With vdW-DF3-opt1, we obtain for MgZnSeTe in R3m an atomic volume of 27.4 Å^3/atom.